211 MAX phase AlV₂C, (101̄0)-oriented surface, 5.0 Å thick film | GGA-PBE | specific surface energy 2.80 J m-2
In₂NP (No. 31), (100)-oriented surface, 7.6 Å thick film | GGA-PBEsol | ionisation energy 5.28 eV
CuCoHf₂Ge₂ (No. 160), (112̄0)-oriented surface, 6.2 Å thick film | r²SCAN | calculated bandgap 0.00 eV
SiC (No. 194), (101̄0)-oriented surface, 12.4 Å thick film | GGA-PBEsol | near-Fermi-level density of states (DOS, window half-width ≈ 0.2 eV) 0.350 states/eV per atom
GeSi₂C₂Sn (No. 156) | GGA-PBEsol | volume 15.3 A^3/atom
Ti₂SrBaO₆ (No. 160), neutral oxygen monovacancy (5-fold site), 40-atom supercell, referenced to the pure elements | r²SCAN | E_f 5.77 eV
SnSe₂, tin-site bismuth in a sheet, 25% Bi substitution | GGA-PBE (remark: doubtful) | total spin moment per cell 0.089 μB | largest local spin magnetic moment μ_spin 0.008 μB
Ni₃Fe (No. 225) | GGA-PBEsol (remark: doubtful: the cell and its end members may not have kept one structure) | enthalpy of mixing ΔH_mix with respect to pure Im3̄m iron and Im3̄m nickel -42.12 meV/atom
hcp Pd (P63/mmc), (10-10) surface, 14.1 Å film | revPBE (remark: doubtful: it includes the strain energy of another functional's geometry) | specific surface energy 1.20 J m-2; vs measured: Pd (fcc, Fm-3m): mean surface energy = 2.1 J/m²
Cu₇Ag₂Au₃ (No. 115), copper-site manganese (site 2 of 4), 7.14% Mn substitution | GGA-PBEsol (remark: doubtful) | near-Fermi-level density of states (DOS, window half-width ≈ 0.4 eV) 0.327 states/eV per atom
CsCl-type WTa | rev-vdW-DF2 | volume 16.8 A^3/atom
BaSeS (No. 9), (010)-oriented surface, 7.4 Å thick film | PBE0@PBE | calculated bandgap 2.73 eV
siderite (FeCO₃) (No. 167), neutral carbon monovacancy, simulation box of 30 atoms | GGA-PBEsol (remark: doubtful) | near-Fermi-level density of states (DOS, window half-width ≈ 0.4 eV) 0.516 states/eV per atom | spin polarization P close to the Fermi level -53.88 % | largest local spin magnetic moment μ_spin 3.386 μB
SnTi₂N₃Br (No. 123), (110)-oriented surface, 6.5 Å thick film | GGA-PBE (remark: doubtful: it includes the strain energy of another functional's geometry) | specific surface energy -0.13 J m-2
TiHfTe₄ (No. 164), hafnium-site niobium, 1/4 substitution | r2SCAN+rVV10 | near-Fermi-level density of states (DOS, window half-width ≈ 0.4 eV) 0.381 states/eV per atom
cubic LaH₂, (111)-oriented surface, 9.7 Å thick film | WC | specific surface energy 0.75 J m-2
Co (No. 225), (001)-oriented surface, 3.5 Å thick film | vdW-DF-cx | near-Fermi-level density of states (DOS, window half-width ≈ 0.2 eV) 1.312 states/eV per atom | spin polarization P close to the Fermi level -73.04 % | largest local spin magnetic moment μ_spin 1.770 μB
WC-type NbN | LDA | near-Fermi-level density of states (DOS, window half-width ≈ 0.4 eV) 0.138 states/eV per atom
TaInS2 (P3m1), Br substituting for S, 1 in 18 | GGA-PBEsol | energy of substitution 0.63 eV
NaLiMg2F6 (Amm2) | r²SCAN | volume 10.4 A^3/atom
MgZnO2 (P3m1), (11-20) surface, 6.6 Å film | GGA-PBEsol | conduction band minimum below the vacuum level 3.35 eV
AlGa₅As₆ (No. 156), neutral gallium monovacancy (site 1 of 5), simulation box of 48 atoms | GGA-PBEsol | average outward displacement of the defect's nearest neighbors -0.269 angstrom | max. displacement of host atoms 0.363 angstrom
Sb₂S₃ (No. 62), freestanding sheet, number of layers: 1 | PBE+D3(BJ) | calculated E_g^dir 1.287 eV; vs measured: bulk Sb2S3 (Pnma): smallest direct gap = 1.72 eV (single crystal, optical absorption)
WMoSi4 (Cmme), (110) surface, 7.8 Å film | GGA-PBEsol | work function Φ 4.87 eV